Simulation summary

Q: What does HISS + one-dimensional multiphonon theory with HSE06 coupling give for a cobalt interstitial in monoclinic hafnium oxide (total magnetic moment 2 μB for q = +3 and 1 μB for q = +2) (remark: the host also self-traps holes; the repulsion is overstated; such values missed their lab check badly, and real capture can be far faster)?
A: The direct MPE hole capture cross section at 300 K (initial charge +2) is 1.8e-20 cm².